Computed values

Task: estimate the DFT (r2SCAN) result for monoclinic Fe$_2$Se$_3$ (Cc).
Answer: formation energy from the elements -0.31 eV atom⁻¹

Task: estimate the hybrid DFT (HSE06) result for tetragonal H$_3$Na$_2$Pt (P4/mmm).
Answer: formation energy from the elements -0.37 eV atom⁻¹

Task: estimate the r2SCAN+U result for rhombohedral AsCo$_2$CrO$_6$ (R3).
Answer: formation energy from the elements -1.60 eV atom⁻¹

Q: What does r2SCAN+rVV10 give for TiV2Cl6 (C2/c)?
A: The formation energy from the elements is -1.76 eV atom⁻¹.

Task: estimate the r2SCAN+rVV10 result for orthorhombic BiCsS$_4$Zr (Pmc2$_1$).
Answer: formation energy from the elements -1.33 eV atom⁻¹

Q: What does rev-vdW-DF2 give for monoclinic NaS$_2$Sb (Cc)?
A: The formation energy from the elements is -0.72 eV atom⁻¹.

Task: estimate the DFT (r2SCAN) result for rhombohedral La$_3$Na$_2$PS$_4$ (R$\bar{3}$m).
Answer: formation energy from the elements -2.04 eV atom⁻¹

Task: estimate the DFT (r2SCAN) result for CsKFe2S4 (C2).
Answer: formation energy from the elements -0.94 eV atom⁻¹